Simulation summary

NiS2O6F2 (P-3, trigonal), scheme: MBD-FI, parts: layers
functional: HSE06+MBD-FI (on r2SCAN+U+rVV10's structures)
exfoliation energy in HSE06+MBD-FI: 6.21 meV/Å²

CrTe5 (P2/m, monoclinic), scheme: MBD-FI, parts: layers
functional: HSE06+MBD-FI (on r2SCAN+rVV10's structures)
exfoliation energy in HSE06+MBD-FI: 21.61 meV/Å²

Tl2CO3 (thallous carbonate) (C2/m, monoclinic), scheme: MBD-FI, parts: layers
functional: HSE06+MBD-FI (on r2SCAN+rVV10's structures)
exfoliation energy in HSE06+MBD-FI: 15.8 meV/Å²